Simulation summary

At the DFT-r2SCAN level, Sc2Ni4Zn5 (Fmmm) shows a bare intraband plasma frequency ħω_p of 3.54 eV, a minimum unscreened plasma energy over polarizations of 2.81 eV, a position of the lowest plasmon resonance of 12.64 eV, a solar absorptance of an opaque sample of 40 %, a luminous transmittance of a 10 nm thick film of 26 % and a hyperbolic bandwidth of 0.00 eV.
At the DFT-r2SCAN level, ZnGa2Al (P4/mmm) shows an intraband plasma frequency of 11.69 eV, a v_F,rms of 16.0 ×10⁵ m/s, a product of electrical resistivity ρ and carrier mean free path λ of 6.03 ×10⁻¹⁶ Ω m², a minimum unscreened plasma frequency of 10.91 eV, a highest plasma frequency ω_p in any direction of 12.07 eV and a resistivity × MFP along the best axis of 5.69 ×10⁻¹⁶ Ω m².
At the r²SCAN+rVV10 level, K2P (R-3m) shows an electron density-of-states effective mass of 0.32 m_e, a conduction-band effective DOS at 300 K of 4.5e+18 cm⁻³, an E_CB2 − E_CB1 of 1.66 eV, a m_h of 2.8 m_e, a density of states effective mass of holes of 4.6 m_e and an effective DOS N_v (T = 300 K) of 2.5e+20 cm⁻³.
At the DFT-r2SCAN level, Ti2Fe5AlB2 (P4/mbm) shows a nearest-neighbour Fe–B distance of 2.06 Å, a nearest-neighbour Ti–B distance of 2.42 Å and a nearest-neighbour Fe–Al distance of 2.46 Å.
At the DFT-r2SCAN level, SrFe2Al10 (Cmcm) shows a nearest-neighbour Fe–Al distance of 2.54 Å, a nearest-neighbour spacing d(Al–Al) of 2.57 Å and a nearest-neighbour Sr–Al distance of 3.17 Å.
According to r²SCAN+U, MnCrAsO6 (P42nm) has a m_e* in the ab plane of 0.81 m_e and an electron effective mass along c of 22 m_e.
According to DFT-r2SCAN, CoRhIr2 (I-4m2) has a largest sphere-integrated spin magnetic moment of 2.06 μ_B.
According to DFT-r2SCAN, Ag5Sn2 (C2/c) has a Sn-site V_zz of -5.30 ×10²¹ V/m² and a (V_xx − V_yy)/V_zz at the Sn site of 0.39.
At the DFT-r2SCAN level, TiNb3C2P2 (P3m1) shows an incompressibility of 224 GPa.
According to DFT-HSE06, Rb2UCl4F2 (C2/m) has a size of the largest magnetic moment inside any uranium atomic sphere of 1.59 μ_B.
At the r²SCAN+rVV10 shifted to the HSE06 gap level, Mg2TeS (I-42d) shows a long-wavelength limit of the optical refractive index n_∞ of 2.17, an electronic dielectric constant of 4.72, a refractive index at 589 nm of 2.28, a static electronic birefringence of 0.006, a birefringence Δn at 589 nm of 0.005 and an Abbe number of 15.
At the DFT-r2SCAN level, Cu3Au3Ga2 (R32) shows an avg. Bader vol. (Cu) of 12.1 Å^3, an avg. Bader vol. (Au) of 19.3 Å^3 and an avg. Bader vol. (Ga) of 12.9 Å^3.
According to DFT-HSE06, BaCa2MgTe4 (Cmcm) has a calculated minimum direct band gap of 2.37 eV, a calculated E_g (with SOC) of 1.86 eV and a calculated direct band gap with SOC of 2.25 eV.
At the DFT-r2SCAN level, CaPtSn (P-62m) shows a real part of the relative permittivity at 633 nm of -1.3 and an imaginary dielectric function ε_2(633 nm) of 16.
According to DFT-r2SCAN, LaWN3 (Ama2) has a shear modulus of 54.4 GPa, a Young's modulus of 136 GPa, a Poisson ratio of 0.25, a density of 7.29 g/cm3, a bulk modulus under hydrostatic loading of 80.8 GPa and an elastic anisotropy (universal index) of 2.4.
According to r²SCAN+rVV10, C17H15BrN2O2 (P-1) has an avg. Bader vol. (C) of 9.9 Å^3, an avg. Bader vol. (H) of 6.5 Å^3, an avg. Bader vol. (O) of 15.6 Å^3, an avg. Bader vol. (N) of 13.7 Å^3 and an avg. Bader vol. (Br) of 35.5 Å^3.